Q: What does HSE give for a neutral Ni_Cu center in Ni₂CuAl₂ in R3m (35-atom supercell)?
A: The D(E) averaged from about 0.4 eV below to about 0.4 eV above EF is 0.332 states/eV per atom.

Q: What does HSE give for an Y_Th center (8-fold site) in Th₅Pb₃ in P6₃/mcm (substitution level 1/20)?
A: The D(E) averaged from about 0.4 eV below to about 0.4 eV above EF is 0.554 states/eV per atom.

Q: What does HSEsol give for GeSi₃C in R3m?
A: The D(E) averaged from about 0.4 eV below to about 0.4 eV above EF is 0.059 states/eV per atom.

Task: estimate the GGA-PBEsol result for TiIrO4 in I41md.
Answer: D(E) averaged from about 0.4 eV below to about 0.4 eV above EF 0.429 states/eV per atom, Hill-averaged shear modulus GH 85.93 GPa, Young's modulus (Voigt–Reuss–Hill average) 232.2 GPa, elastic tensor component C11 495.0 GPa, elastic tensor component C12 50.37 GPa and elastic tensor component C13 228.1 GPa

Task: estimate the GAM result for LaScNi2Sn2 in P-3m1.
Answer: D(E) averaged from about 0.4 eV below to about 0.4 eV above EF 0.789 states/eV per atom, Hill-averaged shear modulus GH 46.57 GPa, Young's modulus (Voigt–Reuss–Hill average) 115.7 GPa, elastic tensor component C11 155.9 GPa, elastic tensor component C12 64.71 GPa and elastic tensor component C13 38.64 GPa

Q: What does HSE give for a neutral V_Co center (11-fold site) in MnCo₆P₄ in P6̄m2 (33-atom supercell)?
A: The D(E) averaged from about 0.4 eV below to about 0.4 eV above EF is 0.212 states/eV per atom, the degree of spin polarisation around EF is 49.02 %, the net μ_spin per cell is 20.03 μB and the largest on-site spin moment is 4.226 μB.

Task: estimate the r²SCAN+SOC result for HfTa₂TiO₈ in Cm.
Answer: D(E) averaged from about 0.4 eV below to about 0.4 eV above EF 0.249 states/eV per atom

Q: What does GGA-PBEsol give for a neutral C vacancy (site 2 of 2) in Zr8C4N3O in R-3m (32-atom cell)?
A: The D(E) averaged from about 0.4 eV below to about 0.4 eV above EF is 0.285 states/eV per atom.

Q: What does HSE give for a neutral V_Ge center (site 4 of 5) in ordered Sn₀.₃₇₅Ge₀.₆₂₅ in Cm (32-atom supercell)?
A: The D(E) averaged from about 0.4 eV below to about 0.4 eV above EF is 0.154 states/eV per atom.

Q: What does r²SCAN-L give for a neutral V_Sn center in Hf₅AgSn₃ in P6₃/mcm (36-atom supercell)?
A: The D(E) averaged from about 0.4 eV below to about 0.4 eV above EF is 0.669 states/eV per atom.

Task: estimate the GGA-PBEsol result for TiRh₃ in Pm3̄m.
Answer: D(E) averaged from about 0.4 eV below to about 0.4 eV above EF 0.889 states/eV per atom

Task: estimate the LDA+SOC result for U₂Ru₂Sn in P4/mbm.
Answer: D(E) averaged from about 0.4 eV below to about 0.4 eV above EF 1.836 states/eV per atom

Task: estimate the SOGGA result for L12 PdCu3 in Pm-3m.
Answer: D(E) averaged from about 0.4 eV below to about 0.4 eV above EF 0.406 states/eV per atom

Task: estimate the r²SCAN result for a neutral Sr vacancy (4-fold site) in Sr5BiAs2 in I4/mcm (32-atom cell).
Answer: D(E) averaged from about 0.4 eV below to about 0.4 eV above EF 0.258 states/eV per atom

Q: What does GGA-PBEsol give for a Ni_Co center in YTi₂Co₂ in I4/mmm (substitution level 1/10)?
A: The D(E) averaged from about 0.4 eV below to about 0.4 eV above EF is 0.830 states/eV per atom.

Q: What does r²SCAN give for Pb substituting for Nb in HfNb2Mo in P4/mmm (1 in 16)?
A: The D(E) averaged from about 0.4 eV below to about 0.4 eV above EF is 1.043 states/eV per atom.

Q: What does BEEF-vdW give for a N_C center in Hf₃AlC in Cmcm (substitution level 1/6)?
A: The D(E) averaged from about 0.4 eV below to about 0.4 eV above EF is 0.554 states/eV per atom.

Task: estimate the GGA-PBEsol result for TiAlN₂ in I4̄2d.
Answer: D(E) averaged from about 0.4 eV below to about 0.4 eV above EF 0.526 states/eV per atom

Q: What does HSE give for an Al_Co center in a sheet of CoPtSe₄ (substitution level 1/6)?
A: The D(E) averaged from about 0.4 eV below to about 0.4 eV above EF is 0.332 states/eV per atom.

Task: estimate the r²SCAN result for Pt substituting for Pd in Pd2NiZn in Fm-3m (1 in 16) (remark: doubtful: the cells may be in different spin or electronic states, so their differences needn't come from the stated change).
Answer: D(E) averaged from about 0.4 eV below to about 0.4 eV above EF 0.646 states/eV per atom, degree of spin polarisation around EF -65.41 %, net μ_spin per cell 7.495 μB and largest on-site spin moment 0.967 μB

Q: What does r²SCAN give for CrRh₆Pd in P4/mmm (remark: doubtful)?
A: The D(E) averaged from about 0.4 eV below to about 0.4 eV above EF is 1.092 states/eV per atom, the degree of spin polarisation around EF is 21.01 % and the largest on-site spin moment is 2.766 μB.

Task: estimate the rVV10 result for a neutral Ti_Te center (site 3 of 3) in TiPt₂Se₃Te₃ in P3m1 (36-atom supercell).
Answer: D(E) averaged from about 0.4 eV below to about 0.4 eV above EF 0.570 states/eV per atom, degree of spin polarisation around EF 19.57 %, net μ_spin per cell 1.085 μB and largest on-site spin moment 0.310 μB

Task: estimate the r²SCAN result for a Fe_Ni center (site 2 of 3) in NiAl in P3m1 (16.7% Fe doping).
Answer: D(E) averaged from about 0.4 eV below to about 0.4 eV above EF 0.573 states/eV per atom, degree of spin polarisation around EF -19.20 %, net μ_spin per cell 3.069 μB and largest on-site spin moment 2.802 μB

Task: estimate the GGA-PBEsol result for Li substituting for Al in WAl12 in Im-3 (1 in 48).
Answer: D(E) averaged from about 0.4 eV below to about 0.4 eV above EF 0.380 states/eV per atom